Computed values

AlAs (aluminum arsenide) in P42/mnm by GGA-PBEsol => theoretical Eg 1.30 eV; vs experimental value: AlAs (F-43m): band gap = 2.15 eV (300 K)
V4InGaC2 in P-6m2, periodic 3/3 multilayer by GGA-PBEsol => electronic DOS in a window of about ±0.4 eV centered on the Fermi energy 0.605 states/eV per atom